Simulation summary

an O vacancy near the interface of amorphous Al2O3 on amorphous InGa3Zn2O8, 0.4 Å into the amorphous Al2O3 from interface 2; TASK (remark: one site in one model; one charge is only metastable; includes a wider rearrangement of the stack; a lower structure may be missing; the same calculation in HSE06 missed its lab check); (+2/+1) charge transition level above the VBM of amorphous InGa3Zn2O8 3.63 eV
V_O + H near the interface of a-HfO2 on a-InGa3Zn2O8, 1.4 Å deep in a-InGa3Zn2O8, measured from interface 1; HSE06 hybrid DFT (remark: one site in one model; a metastable level; the glass itself may hold the carrier; the passivant doesn't stay bonded at the defect; includes a wider rearrangement of the stack; this method missed its lab check); (+2/+1) charge transition level above the VBM of amorphous InGa3Zn2O8 2.25 eV